Computed values

Task: estimate the HSE06+D3 result for Mg2H2O3 [P-3m1, no. 164] (-3% uniaxial strain along [11-20]).
Answer: computed lowest direct bandgap 5.844 eV, E_strained − E_unstrained 5.376 meV per atom and uniaxial stress σ (positive in tension) -6.777 GPa

Task: estimate the PET-MAD-S 1.6 (machine-learned potential) result for RhCu5 [Cmmm, no. 65] (+3.6% shear strain between [100] and [001]).
Answer: lowest zone-centre optic mode frequency (negative when imaginary) 135.3 cm^-1

Q: What does r2SCAN give for cadmium gallate (CdGa2O4) [P-42m, no. 111] (+2.4% biaxial strain in the (001) plane, other dimensions held) (remark: without LO-TO splitting)?
A: The maximum zone-center phonon frequency (no LO-TO splitting) is 661 cm^-1.

Task: estimate the PBEsol result for Cd4SSe2Te [P2/m, no. 10].
Answer: polycrystalline shear modulus in the Voigt-Reuss-Hill approximation 28.86 GPa, isotropic Young's modulus in the Voigt–Reuss–Hill (VRH) scheme 75.96 GPa, Voigt-Reuss-Hill Poisson ratio ν_VRH 0.316, longitudinal sound velocity vl (polycrystalline) 3.923 km/s, isotropic aggregate VS 2.034 km/s and θD from the mean sound velocity 238.9 K

Q: What does r2SCAN give for MgMnTeO6 [P312] (remark: not the ground state)?
A: The net spin moment is 0.33 μ_B/atom.

Task: estimate the MACE-MPA-0 (machine-learned potential) result for Y2Hf2O7 [C2/m].
Answer: lowest zone-centre optic mode frequency (negative when imaginary) 68.67 cm^-1

Q: What does PBEsol give for RbK2NaBr4 [P2/m, no. 10] (+1.5% biaxial strain in the (001) plane)?
A: The computed lowest direct bandgap is 4.006 eV.

Q: What does r2SCAN give for EuCo2P2 [I4/mmm, no. 139] (remark: doubtful: it relaxed to a cell whose proportions differ from the given one's by over 8%)?
A: The E_f is -0.94 eV/atom.

Q: What does LDA give for Mo6AlGe [Pm-3, no. 200]?
A: The density of states N(E) averaged over approximately EF ± 0.2 eV is 0.494 states/eV per atom.

Q: What does PBEsol give for ordered HgSe0.2Te0.8 [R3m, no. 160]?
A: The lowest zone-centre optic mode frequency (negative when imaginary) is 15.86 cm^-1, the orientation-averaged phonon thermal conductivity at 300 K is 1.381 W/m-K, the κ_lat ⊥ c at 300 K is 1.463 W/m-K and the average lattice thermal conductivity of the isotopically pure crystal at 300 K is 1.384 W/m-K.
Experiment gives HgSe0.2Te0.8 (alloy, zincblende, F-43m) a thermal conductivity of 0.66 W/(m K) (polycrystal, 293 K, lattice part).

Q: What does r2SCAN give for InGaAsSb [P3m1, no. 156] (remark: doubtful: two programs disagree under PBEsol)?
A: The orientation-averaged phonon thermal conductivity at 300 K is 9.803 W/m-K, the κ_lat ⊥ c at 300 K is 10.26 W/m-K, the κL,c(300 K) is 8.898 W/m-K and the average lattice thermal conductivity of the isotopically pure crystal at 300 K is 9.868 W/m-K.

Q: What does HISS give for WAl5 [R32, no. 155] (+3.6% uniaxial strain along [1-100])?
A: The computed band-gap energy is 0.00 eV.